Computed values

1. Sc<sub>2</sub>Ni<sub>3</sub>Ge<sub>5</sub> in Cmc2<sub>1</sub>: r²SCAN bare plasma frequency ω<sub>pl</sub> 2.17 eV, Fermi velocity v<sub>F</sub> (rms) 2.83 ×10⁵ m/s, interconnect figure of merit ρλ 33.9 ×10⁻¹⁶ Ω m², minimum plasma frequency 1.45 eV, Drude plasma energy (maximum over directions) 2.46 eV, ρλ along the most favorable axis 23.9 ×10⁻¹⁶ Ω m²
2. Zr6Zn23 in Fm-3m: r²SCAN bare plasma frequency ω<sub>pl</sub> 2.48 eV, Fermi velocity v<sub>F</sub> (rms) 2.87 ×10⁵ m/s, interconnect figure of merit ρλ 26.4 ×10⁻¹⁶ Ω m²
3. Sc<sub>2</sub>RuCu in P4/mmm: r²SCAN bare plasma frequency ω<sub>pl</sub> 5.20 eV, Fermi velocity v<sub>F</sub> (rms) 5.26 ×10⁵ m/s, interconnect figure of merit ρλ 10.2 ×10⁻¹⁶ Ω m², minimum plasma frequency 4.65 eV, Drude plasma energy (maximum over directions) 6.17 eV, ρλ along the most favorable axis 8.25 ×10⁻¹⁶ Ω m²
4. Ta<sub>2</sub>Nb<sub>5</sub>Au in I4/mmm: r²SCAN bare plasma frequency ω<sub>pl</sub> 5.40 eV, Fermi velocity v<sub>F</sub> (rms) 4.96 ×10⁵ m/s, interconnect figure of merit ρλ 9.06 ×10⁻¹⁶ Ω m², minimum plasma frequency 5.22 eV, Drude plasma energy (maximum over directions) 5.48 eV, ρλ along the most favorable axis 8.73 ×10⁻¹⁶ Ω m²
5. Ti<sub>2</sub>V<sub>2</sub>C<sub>3</sub> in C2/m: r²SCAN bare plasma frequency ω<sub>pl</sub> 3.11 eV, Fermi velocity v<sub>F</sub> (rms) 3.31 ×10⁵ m/s, interconnect figure of merit ρλ 17.9 ×10⁻¹⁶ Ω m², minimum plasma frequency 2.64 eV, Drude plasma energy (maximum over directions) 3.66 eV, ρλ along the most favorable axis 13.1 ×10⁻¹⁶ Ω m²
6. RbAg2IrCl8 in P-1: r2SCAN+rVV10 bare plasma frequency ω<sub>pl</sub> 1.13 eV, Fermi velocity v<sub>F</sub> (rms) 1.73 ×10⁵ m/s, interconnect figure of merit ρλ 69.8 ×10⁻¹⁶ Ω m², minimum plasma frequency 0.62 eV, Drude plasma energy (maximum over directions) 1.50 eV, ρλ along the most favorable axis 40.2 ×10⁻¹⁶ Ω m²
7. Y<sub>4</sub>Al<sub>3</sub> in P6/mmm: r²SCAN bare plasma frequency ω<sub>pl</sub> 2.91 eV, Fermi velocity v<sub>F</sub> (rms) 3.47 ×10⁵ m/s, interconnect figure of merit ρλ 22.6 ×10⁻¹⁶ Ω m², minimum plasma frequency 2.84 eV, Drude plasma energy (maximum over directions) 3.04 eV, ρλ along the most favorable axis 18.0 ×10⁻¹⁶ Ω m²
8. Zr<sub>2</sub>Ti<sub>2</sub>GeSi in P4mm: r²SCAN bare plasma frequency ω<sub>pl</sub> 3.38 eV, Fermi velocity v<sub>F</sub> (rms) 3.73 ×10⁵ m/s, interconnect figure of merit ρλ 17.8 ×10⁻¹⁶ Ω m², minimum plasma frequency 2.33 eV, Drude plasma energy (maximum over directions) 3.80 eV, ρλ along the most favorable axis 14.6 ×10⁻¹⁶ Ω m²
9. Hg2(H2S)(SH) in P1: r2SCAN+rVV10 bare plasma frequency ω<sub>pl</sub> 2.85 eV, Fermi velocity v<sub>F</sub> (rms) 9.44 ×10⁵ m/s, interconnect figure of merit ρλ 57.0 ×10⁻¹⁶ Ω m², minimum plasma frequency 0.43 eV, Drude plasma energy (maximum over directions) 4.88 eV, ρλ along the most favorable axis 19.5 ×10⁻¹⁶ Ω m²
10. Ba<sub>2</sub>Zn<sub>3</sub>InGa<sub>4</sub> in P-4m2: r²SCAN bare plasma frequency ω<sub>pl</sub> 4.88 eV, Fermi velocity v<sub>F</sub> (rms) 7.37 ×10⁵ m/s, interconnect figure of merit ρλ 16.0 ×10⁻¹⁶ Ω m², minimum plasma frequency 3.72 eV, Drude plasma energy (maximum over directions) 5.37 eV, ρλ along the most favorable axis 13.1 ×10⁻¹⁶ Ω m²
11. Ni<sub>2</sub>PdPt in Pmmm: r²SCAN bare plasma frequency ω<sub>pl</sub> 6.35 eV, Fermi velocity v<sub>F</sub> (rms) 4.01 ×10⁵ m/s, interconnect figure of merit ρλ 6.30 ×10⁻¹⁶ Ω m², minimum plasma frequency 5.95 eV, Drude plasma energy (maximum over directions) 6.75 eV, ρλ along the most favorable axis 5.53 ×10⁻¹⁶ Ω m²
12. CaRuIrB2 in I-4m2: r²SCAN bare plasma frequency ω<sub>pl</sub> 3.95 eV, Fermi velocity v<sub>F</sub> (rms) 5.64 ×10⁵ m/s, interconnect figure of merit ρλ 18.2 ×10⁻¹⁶ Ω m², minimum plasma frequency 2.71 eV, Drude plasma energy (maximum over directions) 4.44 eV, ρλ along the most favorable axis 14.3 ×10⁻¹⁶ Ω m²